Calculations on a vacancy of Te next to interstitial H in zinc-blende CdTe (F-43m) (charge +1, atom: Te with 4 Cd at 2.76 to 2.87 Å, 4.7 Å from the defect) with r2SCAN ΔSCF (remark: such values missed their lab check, which had only other elements) yield a Te 3d BE shift vs. pristine crystal of 0.37 eV, an initial-state Te 3d binding-energy shift with respect to the pristine crystal of 0.36 eV and a ΔEB(Te 3d) due to final-state effects (vs. the pristine host) of 0.01 eV.